| formula | space group | system | method | result |
|---|---|---|---|---|
| BaSn2Sb2 | R-3m | - | r2SCAN+rVV10 | computed electronic band gap Eg with SOC included 0.10 eV |
| ordered Ge0.5Si0.5O2 | P3_121 | self-trapped hole (STH) | r2SCAN | self-trapping energy EST 0.80 eV; Et − Ev 2.15 eV; energy cost of the lattice distortion 1.35 eV; migration barrier 0.39 eV |
| Ag2HgSnTe2S2 | C2 | H at an interstitial site (H(i)) | r2SCAN+rVV10 with HSE06 band edges | transition level ε(+/0) measured from the VBM 0.65 eV; transition level ε(+/0) measured down from the CBM 0.01 eV |
| BeSeO3·H2O | P2_12_12_1 | N on the O site (N(O)), crystallographic site 4a located at 0.09, 0.09, 0.08 | HSE06 | transition level ε(+/0) measured from the VBM 0.25 eV; transition level ε(+/0) measured down from the CBM 6.33 eV; transition level ε(0/-) measured from the VBM 2.32 eV; transition level ε(0/-) measured down from the CBM 4.26 eV |
| Al4C2SeS | I-4 | Co on the Al site (Co(Al)), in the growth limit that most favours this defect | r2SCAN with HSE06 band edges | formation energy with the Fermi level at midgap 3.04 eV |
| BaFe4InO7 | P2_1 | (001) face, terminated by O over Fe, O and Fe | r2SCAN+U | surface energy γ 0.9 J m-2 |
| CoGeTe | Pbca | Co vacancy | r2SCAN with HSE06 band edges | number of unpaired electrons (q = +1) 0.00; number of unpaired electrons (q = 0) 1 |
| YAgS2 | Pnma | (100) surface, ending in S over Ag | r2SCAN | surface energy γ 0.6 J m-2 |